DFT results

r2SCAN+rVV10 run on P-4m2 AlGaAs2(112) [zincblende (110)] on P-4m2 InGaAs2(100) [zincblende (110)], fit 4 (remark: not checked against measurements) finished: valence band offset of AlGaAs₂ with respect to InGaAs₂ = -0.43 eV, conduction band offset of AlGaAs₂ with respect to InGaAs₂ = 0.71 eV
r2SCAN+rVV10 with HSE06 band edges run on orthorhombic RuAs₂ (101) covered by half-Heusler HoNiSb (100) (remark: 4f levels left out) finished: valence band offset of HoNiSb with respect to RuAs₂ = 0.20 eV, conduction band offset of HoNiSb with respect to RuAs₂ = -0.38 eV
r2SCAN+rVV10 with HSE06 band edges run on Pnna GeAsSe(001) on Pnnm FeAs2(010) finished: valence band offset of GeAsSe with respect to FeAs₂ = -0.25 eV, conduction band offset of GeAsSe with respect to FeAs₂ = 0.70 eV
r2SCAN+rVV10 with HSE06 band edges run on antifluorite Mg₂Si (110) covered by cubic MgRh₂O₄ (110) finished: valence band offset of MgRh₂O₄ with respect to Mg₂Si = -1.44 eV, conduction band offset of MgRh₂O₄ with respect to Mg₂Si = 1.14 eV